According to HSE06, a Cr substitutional on Al (Cr_Al) in cubic double perovskite NbAlSr2O6 (1 in 4) (remark: doubtful: it includes the strain energy of another functional's geometry) has a ΔE_sub of 1.9 eV.